{"compound": "low-density amorphous InGaZnO4 (4.75 g/cm³)", "system": "Ga atom (bonded to 4 O; 3.03 Å from the defect) at interstitial H (charge -1; as a hydroxyl; nearest metals Ga at 2.4 Å, In at 2.5 Å, In at 2.6 Å, In at 2.8 Å and Ga at 3.0 Å)", "method": "HSE06 on r²SCAN geometries", "remark": "such values missed their lab check; a learned potential made the glass; it may ionize in a larger cell; metals trap two of the electrons, and in HSE06 such forms are almost never as stable as charge +1; the sign means little, as η is near 1", "⁷¹Ga quadrupole coupling C_Q (eQV_zz/h) [MHz]": -22.2}